First-principles data

1. CuPt₂Zn in I-4m2: DFT-r2SCAN resistivity times mean free path, ρλ (in the basal plane) 10.95 10⁻¹⁶ Ω m², resistivity times mean free path, ρλ (along c) 8.048 10⁻¹⁶ Ω m²
2. HfZrInAl in P4mm, on the lattice of HfTiInAl: DFT-r2SCAN resistivity times mean free path, ρλ (in the basal plane) 8.365 10⁻¹⁶ Ω m²
3. La2Pd2GaAs in P-6m2: DFT-PBEsol resistivity times mean free path, ρλ (in the basal plane) 17.48 10⁻¹⁶ Ω m², resistivity times mean free path, ρλ (along c) 17.26 10⁻¹⁶ Ω m², Poisson's ratio (Hill average) 0.388, longitudinal speed of sound in a polycrystal 3.885 km/s, transverse speed of sound in a polycrystal 1.660 km/s, elastic Debye temperature 199.0 K
4. hcp Zn in P63/mmc, started as Cmcm: optB88-vdW resistivity times mean free path, ρλ (in the basal plane) 9.933 10⁻¹⁶ Ω m², resistivity times mean free path, ρλ (along c) 7.849 10⁻¹⁶ Ω m²
5. ZrIr2Cu in P4/mmm: BEEF-vdW resistivity times mean free path, ρλ (in the basal plane) 8.833 10⁻¹⁶ Ω m², resistivity times mean free path, ρλ (along c) 21.93 10⁻¹⁶ Ω m²
6. titanium nitride, (001) plane strained biaxially by +0.5%: DFT (LDA) resistivity times mean free path, ρλ (in the basal plane) 5.952 10⁻¹⁶ Ω m², resistivity times mean free path, ρλ (along c) 5.862 10⁻¹⁶ Ω m², energy relative to the unstrained cell 1.003 meV/atom, mean in-plane stress, positive in tension 3.811 GPa
7. SrPtGa₂Si in I4mm: DFT-PBEsol resistivity times mean free path, ρλ (in the basal plane) 12.22 10⁻¹⁶ Ω m², resistivity times mean free path, ρλ (along c) 14.35 10⁻¹⁶ Ω m², Poisson's ratio (Hill average) 0.327, longitudinal speed of sound in a polycrystal 4.128 km/s, transverse speed of sound in a polycrystal 2.092 km/s, elastic Debye temperature 259.8 K
8. HfTi2 in P6/mmm, on the lattice of HfZr2: DFT-PBEsol resistivity times mean free path, ρλ (in the basal plane) 20.17 10⁻¹⁶ Ω m², resistivity times mean free path, ρλ (along c) 25.66 10⁻¹⁶ Ω m²
9. LaNiSi₂ in R3m, lattice parameters set to SrNiSi₂ values: DFT-r2SCAN resistivity times mean free path, ρλ (in the basal plane) 16.90 10⁻¹⁶ Ω m², resistivity times mean free path, ρλ (along c) 22.20 10⁻¹⁶ Ω m²
10. RuPt₂Li in P4/mmm, lattice parameters set to RuPt₂Au values: DFT-r2SCAN resistivity times mean free path, ρλ (in the basal plane) 5.454 10⁻¹⁶ Ω m², resistivity times mean free path, ρλ (along c) 24.41 10⁻¹⁶ Ω m²
11. PtIrAl₂ in I-4m2: r2SCAN+rVV10 resistivity times mean free path, ρλ (in the basal plane) 10.81 10⁻¹⁶ Ω m², resistivity times mean free path, ρλ (along c) 11.96 10⁻¹⁶ Ω m²
12. TiRh2Li in P4/mmm, on the lattice of TiRh2Zn: DFT-r2SCAN resistivity times mean free path, ρλ (in the basal plane) 11.57 10⁻¹⁶ Ω m²